Computed values

With r2SCAN+rVV10, we obtain for LiNbO2 (0001) covered by Ti (0001) a shortest nearest-neighbour distance across the interface of 3.14 Å and an interface dipole of 3.09 eV.

With r2SCAN+rVV10, we obtain for CdTe (110) covered by cubic C (111) a shortest nearest-neighbour distance across the interface of 2.18 Å.

Calculations on Fd-3m LaPt2(111) on P63mc AlN(11-20) with r2SCAN+rVV10 yield a shortest nearest-neighbour distance across the interface of 2.37 Å and an interface dipole of -1.31 eV.

Calculations on ZnF2 (110) covered by MgAg (110) with r2SCAN+rVV10 yield a shortest nearest-neighbour distance across the interface of 1.98 Å and an interface dipole of -0.883 eV.

Calculations on P21/c Pd7Se2(001) on Cmc21 Bi2GeO5(100) with r2SCAN+rVV10 yield a shortest nearest-neighbour distance across the interface of 2.17 Å and an interface dipole of -0.522 eV.

Calculations on NaBr (100) covered by VN (100) with r2SCAN+rVV10 yield a shortest nearest-neighbour distance across the interface of 3.12 Å and an interface dipole of 0.594 eV.

Calculations on GeSb2Te4 (0001) covered by trigonal SiO2 (10-10) with r2SCAN+rVV10 yield a shortest nearest-neighbour distance across the interface of 1.97 Å.

With r2SCAN+rVV10, we obtain for YOF (0001) covered by MoSi2 (001) a shortest nearest-neighbour distance across the interface of 1.92 Å and an interface dipole of 1.65 eV.